Computed values

Calculations on CsBi₂ClF₆ [Imm2] with a fit to the RPA's screening (on r2SCAN's bands) yield a range-separation parameter of 1.30 Å⁻¹.
With a fit to the RPA's screening (on r2SCAN's bands), we obtain for HfSeS [R3m] a range-separation parameter of 1.28 Å⁻¹.